First-principles data

Zr substituting for Co at the coincidence interface of Si-terminated CoSi2(111) with Ta-terminated WC-type TaN(0001), most stable site, one solute atom per 0.86 nm², matched at 7:12 surface cells, rotated by 10.9°, TaN strained by -2.2% and -2.2% | r2SCAN meta-GGA (remark: an idealized interface, with no sites tried inside the TaN) | shortest Zr-Si distance from the solute: 2.59 Å | shortest Zr-Ta distance from the solute: 2.87 Å | shortest Zr-Co distance from the solute: 3.24 Å | net atomic charge of the Zr solute (Bader): 1.36 e | Hirshfeld-partitioned magnetic moment of solute Zr: 0.00 μ_B | site volume of the Zr solute from Voronoi tessellation: 17.3 Å³